DFT results

r2SCAN predicts that the (010) surface of La2WN4 (Fddd) (5.3 Å film) has an electron affinity of 3.05 eV.